Relaxed structures from a DFT study of randomly placed Mo atoms on Rh sites in Rh (Fm-3m); 5.8 per 100 lattice sites

They can include metastable forms, forms that only their symmetry keeps from distorting, and reference structures, such as a clean host or a free molecule. Many lattices were held, and may come from another functional. Learned potentials proposed many of the starting structures, and made any amorphous part.

A periodic cell (12 Mo and 196 Rh atoms), relaxed in PBEsol with the lattice free:
208
Lattice="3.7865 -9.4527 9.4614 3.782 -7.5655 -11.3551 13.2415 5.6708 0.0037" pbc="T T T"
Rh 5.647 -7.563 -9.473
Rh 7.573 -5.666 -9.46
Rh 13.232 -3.777 -9.468
Rh 17.023 -3.792 -9.456
Rh 15.123 -1.908 -9.469
Rh 11.363 -5.677 -9.442
Rh 9.427 -3.736 -9.444
Rh 5.676 -9.438 -7.555
Rh 9.468 -9.445 -7.587
Rh 11.359 -7.59 -7.559
Rh 7.561 -7.548 -7.565
Rh 5.683 -5.652 -7.601
Rh 9.461 -5.678 -7.573
Rh 17.031 -5.672 -7.575
Rh 11.343 -3.781 -7.574
Rh 15.113 -3.807 -7.598
Rh 13.24 -1.891 -7.569
Rh 15.131 -0.01 -7.557
Rh 3.782 -7.581 -7.548
Rh 13.256 -5.713 -7.55
Mo 7.531 -3.849 -7.527
Rh 5.668 -11.341 -5.674
Rh 9.464 -11.343 -5.675
Rh 11.354 -9.488 -5.679
Rh 7.573 -9.449 -5.68
Rh 5.671 -7.577 -5.66
Rh 13.246 -7.574 -5.671
Mo 9.451 -7.544 -5.664
Rh 17.045 -7.536 -5.685
Rh 3.782 -5.676 -5.66
Rh 7.569 -5.696 -5.683
Rh 11.341 -5.684 -5.687
Rh 15.139 -5.675 -5.666
Rh 5.661 -3.756 -5.676
Rh 9.452 -3.783 -5.703
Rh 13.259 -3.774 -5.676
Rh 17.039 -3.784 -5.666
Rh 7.581 -1.905 -5.711
Rh 11.36 -1.914 -5.684
Rh 15.129 -1.879 -5.667
Rh 13.247 0 -5.669
Rh 1.913 -3.793 -5.645
Rh 9.475 -13.251 -3.789
Rh 15.151 -11.361 -3.813
Rh 7.528 -11.328 -3.79
Rh 11.363 -11.341 -3.787
Mo 5.68 -9.474 -3.776
Rh 9.457 -9.451 -3.802
Rh 13.243 -9.459 -3.788
Rh 17.019 -9.464 -3.769
Rh 3.783 -7.562 -3.786
Rh 7.565 -7.582 -3.774
Rh 15.12 -7.585 -3.782
Rh 18.927 -7.576 -3.799
Rh 11.33 -7.548 -3.819
Rh 5.692 -5.669 -3.801
Rh 9.464 -5.682 -3.778
Rh 13.243 -5.673 -3.786
Rh 17.037 -5.668 -3.776
Rh 3.762 -3.793 -3.759
Rh 7.565 -3.77 -3.777
Rh 11.351 -3.802 -3.765
Rh 15.133 -3.787 -3.805
Rh 5.683 -1.873 -3.758
Rh 9.453 -1.898 -3.778
Rh 13.263 -1.881 -3.767
Rh 7.569 0.006 -3.759
Rh 11.339 -0.008 -3.802
Mo 15.121 0.012 -3.78
Rh 13.253 1.876 -3.783
Rh 9.455 -15.124 -1.891
Rh 7.563 -13.223 -1.908
Rh 11.356 -13.236 -1.887
Rh 15.154 -13.228 -1.897
Rh 9.44 -11.358 -1.858
Rh 13.236 -11.351 -1.884
Mo 17.065 -11.355 -1.889
Rh 5.675 -11.34 -1.899
Rh 7.56 -9.454 -1.902
Rh 11.353 -9.453 -1.889
Rh 15.132 -9.457 -1.889
Rh 18.904 -9.459 -1.887
Rh 5.654 -7.567 -1.888
Rh 9.463 -7.57 -1.891
Rh 17.015 -7.572 -1.883
Rh 13.258 -7.529 -1.858
Rh 3.748 -5.693 -1.892
Rh 7.556 -5.674 -1.899
Rh 11.364 -5.691 -1.892
Rh 15.141 -5.673 -1.884
Rh 1.891 -3.805 -1.892
Rh 5.681 -3.78 -1.895
Rh 9.448 -3.755 -1.882
Rh 13.247 -3.783 -1.89
Rh 17.028 -3.781 -1.895
Rh 3.78 -1.898 -1.887
Mo 7.569 -1.896 -1.893
Rh 11.358 -1.885 -1.899
Rh 15.133 -1.882 -1.885
Rh 5.681 0.003 -1.89
Rh 9.462 -0.008 -1.896
Rh 13.255 -0.004 -1.888
Rh 11.374 1.908 -1.895
Rh 13.245 3.779 -1.893
Mo 11.309 -11.321 -0.072
Rh 7.546 -15.143 0.003
Rh 9.484 -13.224 0.005
Rh 7.564 -11.343 0.006
Rh 15.131 -11.348 -0.009
Rh 5.701 -9.451 -0.004
Rh 9.484 -9.453 0.023
Rh 13.241 -9.476 -0.008
Rh 17.02 -9.45 0.005
Rh 3.776 -7.562 -0.001
Rh 7.547 -7.551 -0.024
Rh 11.35 -7.56 0.011
Rh 18.926 -7.581 0.02
Mo 15.155 -7.544 -0.009
Rh 5.687 -5.655 0.022
Rh 9.453 -5.676 -0.004
Rh 13.251 -5.681 0.012
Rh 17.02 -5.687 0.001
Rh 3.763 -3.793 -0.015
Rh 7.567 -3.772 -0.01
Rh 11.336 -3.785 -0.015
Rh 15.12 -3.798 0.03
Rh 1.894 -1.876 0.014
Rh 5.7 -1.877 -0.011
Rh 9.457 -1.89 -0.001
Rh 13.244 -1.884 0
Rh 3.782 -0.023 -0.01
Rh 7.572 0.014 -0.03
Rh 11.337 -0.002 0.018
Mo 15.131 0.002 0.001
Rh 5.658 1.855 0.018
Rh 9.46 1.893 -0.007
Rh 13.269 1.866 0
Rh 11.335 3.798 0
Rh 7.565 -13.244 1.893
Rh 9.486 -11.357 1.891
Rh 5.687 -11.326 1.87
Mo 13.304 -11.319 1.948
Rh 11.37 -9.488 1.888
Rh 7.558 -9.429 1.893
Rh 15.121 -9.441 1.868
Rh 5.671 -7.562 1.898
Rh 9.449 -7.561 1.886
Rh 13.248 -7.567 1.882
Rh 17.041 -7.539 1.906
Rh 3.78 -5.675 1.874
Rh 7.569 -5.683 1.927
Rh 11.346 -5.67 1.895
Rh 15.138 -5.695 1.892
Rh 1.901 -3.785 1.886
Rh 5.681 -3.794 1.886
Rh 9.448 -3.781 1.904
Rh 13.253 -3.787 1.885
Rh 17.023 -3.786 1.89
Rh 3.769 -1.883 1.912
Rh 7.575 -1.892 1.903
Rh 11.363 -1.896 1.913
Rh 15.131 -1.888 1.873
Rh 5.681 -0.002 1.891
Rh 9.474 0.008 1.867
Rh 13.252 -0.003 1.885
Rh 11.354 1.887 1.883
Mo 7.516 -3.78 3.731
Rh 7.547 -11.338 3.783
Rh 5.676 -9.451 3.771
Rh 9.472 -9.458 3.783
Rh 13.24 -9.459 3.776
Rh 3.763 -7.578 3.774
Rh 7.576 -7.564 3.797
Rh 15.137 -7.563 3.788
Rh 11.349 -7.548 3.794
Rh 5.692 -5.669 3.813
Rh 13.244 -5.679 3.788
Rh 17.026 -5.678 3.789
Rh 9.446 -5.633 3.797
Rh 3.785 -3.784 3.785
Rh 11.346 -3.782 3.789
Rh 15.129 -3.784 3.816
Rh 9.451 -1.931 3.801
Rh 13.236 -1.884 3.788
Rh 11.352 0.011 3.808
Rh 15.143 -0.015 3.763
Rh 5.681 -11.326 5.663
Rh 7.574 -9.45 5.671
Rh 5.66 -7.579 5.673
Rh 9.463 -7.565 5.675
Rh 13.266 -7.579 5.681
Rh 3.786 -5.673 5.673
Rh 11.344 -5.673 5.675
Rh 15.122 -5.652 5.686
Rh 7.577 -5.633 5.672
Mo 9.495 -3.796 5.719
Rh 13.241 -3.777 5.671
Rh 17.04 -3.788 5.664
Rh 11.348 -1.9 5.683
Rh 15.128 -1.889 5.675
Rh 5.671 -9.465 7.567
Rh 3.788 -7.557 7.571
Rh 7.555 -7.58 7.561
Rh 11.355 -7.55 7.571
Rh 9.455 -5.676 7.567
Rh 13.249 -5.665 7.585
Rh 15.124 -3.772 7.588
Rh 3.787 -9.45 9.457

A periodic cell (12 Mo and 196 Rh atoms), relaxed in PBEsol with the lattice free:
208
Lattice="3.7864 -7.5628 -11.3476 -11.3537 3.7861 -7.5663 7.5686 11.349 -3.7871" pbc="T T T"
Rh -1.9 3.8 -20.801
Rh -0.002 5.646 -20.778
Mo -3.83 3.788 -18.963
Rh -5.677 -1.874 -18.946
Rh -3.765 -0.014 -18.913
Rh -1.903 1.933 -18.907
Rh -0.006 3.789 -18.899
Rh -1.892 5.646 -18.892
Rh 1.897 5.68 -18.917
Rh 0.019 7.597 -18.905
Rh -5.672 -3.794 -17.012
Rh -7.563 -1.887 -17.024
Rh -3.751 -1.861 -17.016
Rh -5.688 -0.009 -17.014
Rh -1.864 0.009 -17.011
Rh -3.773 1.924 -17.03
Rh -0.004 1.902 -17.028
Rh 3.77 1.914 -17.011
Mo -1.846 3.789 -16.98
Rh 1.899 3.801 -17.022
Rh 5.686 3.752 -17.019
Rh -3.785 5.635 -17.038
Rh -0.004 5.678 -17.026
Rh 3.79 5.675 -17.029
Rh -1.885 7.579 -17.025
Rh 1.909 7.6 -17.021
Mo 0.006 9.452 -17.043
Rh -1.882 11.345 -17.027
Rh -3.784 -3.781 -15.134
Mo 0.009 -3.778 -15.128
Rh -5.674 -1.885 -15.132
Rh -1.879 -1.9 -15.129
Rh 1.874 -1.913 -15.122
Rh -7.567 -0.016 -15.113
Rh -3.799 0.012 -15.127
Rh -0.006 0.005 -15.14
Rh 3.795 0.013 -15.148
Rh -5.671 1.901 -15.13
Rh -1.888 1.897 -15.145
Rh 1.89 1.893 -15.127
Mo 5.62 1.89 -15.086
Rh 7.556 3.745 -15.145
Rh -3.758 3.788 -15.128
Rh -0.002 3.793 -15.139
Rh 3.797 3.804 -15.149
Rh -5.668 5.682 -15.139
Rh -1.891 5.682 -15.148
Rh 1.871 5.702 -15.131
Rh 5.679 5.677 -15.141
Rh -3.775 7.58 -15.132
Rh 0.001 7.584 -15.144
Rh 3.765 7.571 -15.114
Rh -1.877 9.464 -15.146
Rh 1.877 9.469 -15.139
Rh -0.006 -5.67 -13.251
Rh -1.89 -3.785 -13.253
Rh -3.753 1.902 -13.26
Rh 5.676 3.778 -13.252
Rh 9.465 3.794 -13.256
Rh -5.649 7.591 -13.261
Rh 1.895 -3.795 -13.239
Rh -3.779 -1.887 -13.236
Rh -0.009 -1.886 -13.243
Rh 3.77 -1.893 -13.225
Rh -5.666 -0.016 -13.233
Rh -1.891 -0.017 -13.218
Rh 1.881 0.015 -13.228
Rh 5.679 -0.014 -13.23
Rh -7.578 1.904 -13.241
Rh 0.005 1.896 -13.237
Rh 3.778 1.887 -13.238
Rh 7.569 1.911 -13.223
Rh -5.687 3.79 -13.226
Rh -1.887 3.785 -13.242
Rh 1.907 3.787 -13.229
Rh -3.767 5.666 -13.245
Rh -0.007 5.667 -13.229
Rh 3.782 5.675 -13.245
Rh 7.526 5.683 -13.233
Rh -1.891 7.59 -13.232
Rh 1.889 7.574 -13.241
Rh 5.675 7.57 -13.247
Rh -3.787 9.439 -13.229
Rh 3.808 9.447 -13.225
Rh 0.004 9.461 -13.241
Rh -1.888 11.35 -13.236
Rh 3.794 -3.809 -11.363
Rh -9.462 1.897 -11.354
Rh 5.676 1.88 -11.357
Rh -7.57 3.789 -11.353
Rh -3.788 3.784 -11.354
Rh -0.021 3.8 -11.356
Rh -5.681 5.677 -11.352
Rh -1.899 5.684 -11.356
Rh 1.888 5.678 -11.353
Rh 0.009 7.567 -11.36
Rh 7.576 7.57 -11.359
Rh -5.677 9.45 -11.354
Rh -1.887 9.461 -11.353
Rh -3.774 11.349 -11.367
Rh 0.002 11.367 -11.363
Rh -1.887 13.249 -11.366
Rh 3.787 -7.557 -11.348
Rh 1.909 -5.66 -11.345
Rh -0.013 -3.801 -11.349
Rh -1.89 -1.896 -11.345
Rh 1.904 -1.882 -11.346
Rh 5.673 -1.915 -11.325
Rh -7.575 0.009 -11.348
Rh -3.788 -0.002 -11.346
Rh 0 0.017 -11.326
Mo 3.781 -0.005 -11.322
Rh -5.686 1.891 -11.345
Rh -1.894 1.894 -11.349
Rh 1.892 1.887 -11.331
Rh 3.768 3.801 -11.346
Rh 7.589 3.797 -11.35
Rh 5.678 5.684 -11.33
Rh 9.473 5.668 -11.349
Rh -3.791 7.565 -11.346
Rh 3.78 7.568 -11.346
Rh 1.887 9.463 -11.349
Rh 1.882 -3.798 -9.462
Rh 0.012 -1.891 -9.463
Rh 3.787 -1.854 -9.458
Rh -5.7 0.017 -9.46
Rh -1.909 0.004 -9.476
Rh 1.901 0.003 -9.466
Rh 5.694 0.013 -9.488
Rh -3.785 1.885 -9.455
Rh -0.002 1.899 -9.455
Rh 3.788 1.876 -9.479
Rh -9.465 3.788 -9.468
Rh -1.898 3.785 -9.454
Rh 1.888 3.804 -9.472
Rh 5.671 3.793 -9.46
Rh -7.581 5.675 -9.453
Rh -3.776 5.691 -9.453
Rh -0.019 5.686 -9.476
Rh 3.786 5.656 -9.474
Rh 7.586 5.678 -9.47
Rh -5.676 7.554 -9.475
Rh -1.897 7.57 -9.465
Rh 1.9 7.563 -9.454
Rh 5.666 7.552 -9.459
Rh -0.012 9.432 -9.458
Rh 3.788 9.482 -9.478
Rh -1.874 11.352 -9.484
Rh 1.89 11.354 -9.457
Rh 0.003 13.248 -9.465
Mo -7.545 1.897 -9.448
Rh -5.658 3.759 -9.449
Rh -7.562 9.435 -9.442
Rh -3.779 9.473 -9.447
Rh -1.892 -1.889 -7.565
Rh 1.896 -1.877 -7.554
Rh -3.789 -0.01 -7.58
Rh -5.687 1.894 -7.573
Rh -1.891 1.894 -7.569
Rh 1.888 1.892 -7.554
Rh -7.585 3.775 -7.6
Rh -3.788 3.79 -7.573
Rh 0.016 3.785 -7.586
Rh -5.677 5.676 -7.567
Rh -1.888 5.678 -7.568
Rh 1.901 5.668 -7.564
Rh 5.677 5.682 -7.562
Rh -3.771 7.576 -7.58
Rh 0.003 7.57 -7.565
Rh 7.569 7.572 -7.567
Rh -1.907 9.461 -7.583
Rh 1.907 9.466 -7.569
Rh 5.671 9.458 -7.564
Rh -0.015 11.327 -7.577
Rh 3.788 11.343 -7.564
Rh -0.008 0.009 -7.54
Rh 3.774 0.005 -7.537
Rh 3.787 3.808 -7.545
Rh 3.782 7.558 -7.549
Rh -0.01 -1.887 -5.712
Rh -1.898 0.007 -5.674
Mo 1.892 -0.012 -5.706
Rh -3.778 1.922 -5.684
Rh -0.005 1.874 -5.667
Rh 3.788 1.899 -5.704
Rh -5.673 3.789 -5.669
Rh -1.923 3.799 -5.684
Rh 1.885 3.804 -5.677
Rh -3.787 5.666 -5.667
Rh -0.017 5.673 -5.686
Mo 3.78 5.68 -5.678
Rh -1.877 7.549 -5.672
Rh 1.912 7.615 -5.685
Rh 5.662 7.56 -5.67
Mo 3.808 9.443 -5.712
Rh 7.584 9.472 -5.682
Rh 5.67 11.362 -5.664
Rh 0.016 -0.012 -3.788
Rh -5.665 1.911 -3.804
Rh -1.893 1.894 -3.789
Rh 1.892 1.899 -3.769
Rh 0.015 3.765 -3.762
Rh 3.779 3.77 -3.811
Rh 1.884 5.672 -3.798
Rh 3.794 7.595 -3.809
Rh 5.676 9.458 -3.791
Mo -0.045 1.881 -1.896
Mo 1.931 3.834 -1.892

A periodic cell (12 Mo and 196 Rh atoms), relaxed in PBEsol with the lattice free:
208
Lattice="0.0011 7.5644 11.3526 -0.0001 -11.3478 7.569 15.143 0.0007 0.001" pbc="T T T"
Rh 11.375 -0.011 0.008
Rh 0.005 -1.886 1.893
Rh 3.821 -1.887 1.892
Rh 7.569 -1.874 1.886
Mo 11.33 -1.889 1.892
Rh 1.892 0.008 1.897
Rh 5.678 0.003 1.888
Rh 9.465 -0.002 1.895
Rh 13.263 -0.02 1.895
Rh 7.58 -3.764 3.749
Rh 1.898 -5.671 3.786
Rh 5.68 -5.669 3.787
Rh 13.247 -5.66 3.79
Rh 3.79 -3.77 3.767
Rh 11.367 -3.754 3.798
Rh 15.128 -3.774 3.778
Rh 1.883 -1.89 3.794
Rh 5.683 -1.896 3.787
Rh 9.478 -1.886 3.775
Rh 13.252 -1.888 3.779
Rh 0.004 -0.014 3.791
Rh 3.797 -0.012 3.787
Rh 7.571 -0.007 3.802
Rh 11.346 -0.022 3.779
Rh 1.897 1.901 3.783
Rh 5.683 1.899 3.781
Rh 9.465 1.89 3.78
Rh 13.246 1.899 3.778
Rh 9.458 -3.787 5.643
Rh 13.254 -0.007 5.646
Rh 1.913 -7.565 5.688
Rh 5.675 -7.565 5.701
Rh 9.437 -7.568 5.674
Rh 13.265 -7.566 5.661
Rh 0.001 -5.681 5.669
Rh 3.81 -5.685 5.681
Rh 7.569 -5.671 5.683
Rh 11.324 -5.704 5.673
Rh 1.893 -3.794 5.659
Rh 5.668 -3.783 5.691
Rh 13.265 -3.769 5.679
Mo 0.014 -1.873 5.672
Rh 3.787 -1.909 5.689
Rh 7.548 -1.899 5.692
Rh 11.362 -1.893 5.69
Rh 1.893 -0.016 5.679
Rh 5.676 0 5.652
Rh 9.471 -0.022 5.69
Rh 0.001 1.875 5.656
Rh 3.796 1.901 5.682
Rh 7.577 1.886 5.671
Rh 11.345 1.926 5.695
Rh 5.667 3.77 5.693
Rh 13.271 3.777 5.687
Mo 7.533 -7.576 7.531
Rh 13.25 -9.459 7.572
Rh 1.902 -9.444 7.569
Rh 5.678 -9.442 7.571
Rh 9.443 -9.425 7.577
Mo 3.795 -7.568 7.559
Rh 11.336 -7.568 7.571
Rh 15.129 -7.567 7.571
Rh 1.909 -5.671 7.563
Rh 5.666 -5.678 7.572
Rh 9.444 -5.705 7.581
Rh 13.257 -5.674 7.569
Mo 3.768 -3.774 7.567
Rh 7.592 -3.771 7.574
Rh 11.369 -3.79 7.55
Rh 15.136 -3.77 7.571
Rh 1.898 -1.905 7.565
Rh 5.667 -1.91 7.572
Rh 9.466 -1.9 7.582
Rh 13.257 -1.887 7.559
Rh 0.003 -0.004 7.567
Rh 3.78 -0.001 7.572
Rh 7.591 0.012 7.582
Rh 11.356 -0.009 7.566
Rh 1.892 1.876 7.581
Rh 5.682 1.88 7.571
Rh 9.463 1.887 7.577
Rh 13.249 1.888 7.575
Rh 0.005 3.776 7.578
Rh 3.797 3.776 7.59
Rh 7.571 3.775 7.569
Rh 11.34 3.788 7.575
Rh 5.669 -7.561 9.443
Rh 3.78 -5.677 9.445
Mo 15.133 -5.624 9.436
Rh 5.653 -3.806 9.449
Mo 9.424 0.001 9.419
Mo 0.012 5.666 9.439
Rh 7.551 5.678 9.441
Rh 3.793 -9.463 9.451
Rh 11.34 -9.469 9.454
Rh 0.01 -9.411 9.467
Rh 7.566 -9.401 9.453
Rh 1.878 -7.558 9.467
Mo 9.522 -7.568 9.51
Rh 13.282 -7.552 9.465
Rh 7.576 -5.702 9.456
Rh 11.351 -5.667 9.454
Rh 1.9 -3.786 9.465
Rh 9.465 -3.786 9.462
Rh 13.264 -3.797 9.467
Rh 0.007 -1.881 9.467
Rh 3.817 -1.876 9.468
Rh 7.572 -1.9 9.464
Rh 11.323 -1.846 9.487
Mo 1.892 0 9.46
Rh 5.686 -0.002 9.464
Rh 13.244 -0.002 9.469
Rh 11.34 1.825 9.459
Rh 0.004 1.896 9.478
Rh 3.796 1.856 9.46
Rh 7.577 1.891 9.473
Rh 1.889 3.791 9.451
Rh 5.675 3.81 9.46
Rh 9.468 3.784 9.469
Rh 13.253 3.812 9.461
Rh 3.788 5.675 9.461
Rh 11.358 5.667 9.458
Rh 11.356 -7.566 11.342
Rh 1.862 -5.682 11.344
Rh 5.678 -5.679 11.348
Rh 9.471 -5.667 11.339
Rh 1.893 -1.884 11.343
Rh 9.474 -1.859 11.347
Rh 13.24 -1.891 11.347
Rh 0.015 -0.003 11.34
Rh 7.579 -0.005 11.34
Rh 1.893 1.886 11.342
Rh 9.477 1.864 11.344
Rh 13.242 1.896 11.348
Rh 3.781 3.779 11.349
Rh 7.566 3.797 11.347
Rh 1.886 5.674 11.344
Rh 15.133 7.529 11.33
Rh 3.775 -7.568 11.384
Rh 7.594 -7.562 11.362
Mo 15.124 -7.613 11.403
Rh 13.28 -5.685 11.355
Rh 0.006 -3.807 11.359
Rh 3.795 -3.757 11.372
Rh 7.577 -3.786 11.379
Rh 11.344 -3.769 11.352
Rh 5.687 -1.888 11.36
Rh 3.782 0.014 11.361
Mo 11.406 0.011 11.412
Rh 5.682 1.895 11.351
Rh 0.017 3.812 11.352
Rh 11.357 3.797 11.358
Rh 5.682 5.685 11.353
Rh 9.483 5.677 11.368
Rh 13.248 5.67 11.357
Rh 3.766 7.546 11.352
Rh 7.592 7.553 11.352
Rh 1.889 -7.551 13.224
Rh 9.462 -7.547 13.236
Rh 3.818 -5.674 13.239
Rh 7.568 -5.681 13.244
Rh 11.34 -5.67 13.242
Rh 15.138 -5.679 13.244
Rh 5.685 -3.776 13.238
Rh 13.254 -3.781 13.241
Rh 0.001 -1.866 13.243
Rh 3.781 -1.894 13.245
Rh 7.577 -1.88 13.246
Rh 11.358 -1.898 13.238
Rh 1.891 -0.002 13.25
Rh 9.479 0.007 13.239
Rh 0.013 1.855 13.241
Rh 3.784 1.899 13.249
Rh 7.562 1.876 13.242
Rh 11.359 1.9 13.236
Rh 5.687 3.773 13.238
Rh 13.244 3.791 13.24
Rh 1.889 -3.805 13.258
Rh 9.465 -3.772 13.28
Rh 5.683 0.002 13.28
Rh 13.226 0.004 13.253
Rh 1.891 3.803 13.26
Rh 9.479 3.805 13.254
Rh 1.876 -5.68 15.146
Rh 5.676 -5.67 15.13
Rh 9.463 -5.677 15.138
Rh 13.261 -5.674 15.144
Rh 3.785 -3.8 15.123
Rh 7.565 -3.79 15.125
Rh 1.898 -1.9 15.138
Rh 5.678 -1.897 15.141
Rh 9.463 -1.892 15.141
Rh 13.247 -1.899 15.138
Rh 0.002 0 15.139
Rh 3.776 -0.015 15.105
Rh 7.572 0 15.135
Rh 11.367 0.007 15.126
Rh 9.461 1.896 15.128
Rh 11.364 -3.799 15.155
Rh 15.141 -3.774 15.162
Rh 1.896 -3.792 17.029
Rh 5.673 -3.778 17.032
Rh 9.465 -3.8 17.022
Rh 13.251 -3.791 17.033
Rh 0.004 -1.905 17.022
Rh 3.799 -1.868 17.038
Rh 7.571 -1.893 17.039
Rh 11.341 -1.859 17.016
